First-principles data

When Ni₂CeP₂ (I4/mmm, No. 139) is calculated with DFT-PBEsol, the lattice parameter along the a axis is 3.885 Å, the lattice constant c is 9.356 Å, the mass density is 7.513 g cm⁻³, the mean nearest-neighbour distance is 2.410 Å and the minimum distance between any two atoms is 2.266 Å.